[hybrid DFT (HSE06)] rock-salt PbTe (Fm-3m): calculated smallest direct gap = 1.183 eV; vs measured: smallest direct gap = 0.32 eV (rocksalt, 300 K, direct)
[TPSS] monoclinic Ni₅Co₃Si₃Ge (Pm): density of states within about 0.4 eV of the Fermi level = 0.621 states/eV per atom
[DFT (PBEsol)] trigonal Al₂Zr₄CN (P3̄m1): volume = 16.5 Å³/atom
[DFT (LDA)] SnGe (I-4m2), -1% biaxial strain in the (110) plane: volume = 21.7 Å³/atom